DFT results

r²SCAN+rVV10 predicts that Y3Co2Al3H [Amm2, No. 38] has a net moment of 0.22 μB per atom.

r2SCAN predicts that CuNiO2 [C2/m, No. 12] has a net moment of 0.00 μB per atom.

r²SCAN+rVV10 predicts that NbSeS2 [P-1, No. 2] has a net moment of 0.00 μB per atom.

r2SCAN gives FeCo4Al [C2/m] a net moment of 1.61 μB per atom.

r²SCAN+U gives CuMn2AlO6 [C2/c] a net moment of 0.00 μB per atom.

r2SCAN predicts that PrRh4Hg2B2 [P-31m] (remark: 4f moments left out) has a net moment of 0.00 μB per atom.

r2SCAN predicts that MnRhPdIn [P21/m, No. 11] has a net moment of 0.00 μB per atom.

vdW-DF3-opt2 gives AlGeTe [P-3m1, No. 164] a net moment of 0.00 μB per atom.

r2SCAN gives KCa3Dy2Ru6Si6 [P4mm, No. 99] (remark: 4f moments left out) a net moment of 0.00 μB per atom.

r2SCAN gives BeAl4P4Se [Pmn21, No. 31] a net moment of 0.00 μB per atom.

r²SCAN+rVV10 predicts that CsSc4SiTe4 [R-3m, No. 166] has a net moment of 0.00 μB per atom.

r2SCAN predicts that CsPd6S2 [P-3, No. 147] has a net moment of 0.00 μB per atom.

optB86b-vdW gives HfSnCl2F4 [Cm, No. 8] a net moment of 0.00 μB per atom.

r2SCAN gives ZnCo2S4 [Fd-3m] a net moment of 0.00 μB per atom.

r²SCAN+rVV10 gives α-AlPO4 a net moment of 0.00 μB per atom.

r2SCAN predicts that Lu2Ni17 [P63/mmc, No. 194] has a net moment of 0.47 μB per atom. Measurements on it find a saturation moment per atom of 0.263 μB (possible nickel contamination, not corrected).